Task: estimate the PBEsol (partly with r2SCAN force constants) + T-matrix and Boltzmann transport result for C-site Ta (Ta_C) in 3C-SiC (q = +1, Ta relaxed off-site, no electron–phonon scattering) (remark: the same calculation in r2SCAN missed its lab check on dopants that give free carriers; the defect's scattering is probably a little low; may not be converged in the phonon mesh; from a small supercell, whose images affect the defect strongly).
Answer: threshold defect concentration (lowering the lattice thermal conductivity at 300 K by 10%) 1.2e+18 cm⁻³ and threshold defect concentration (lowering the lattice thermal conductivity at 300 K by 50%) 2.1e+19 cm⁻³